Calculated properties

RPBE//rev-vdW-DF2 run on the reaction CH2CCHC* → CHCCHC* + H* on Ru(0001) (remark: not checked against measurements) finished: reaction energy (each species adsorbed separately) = -0.19 eV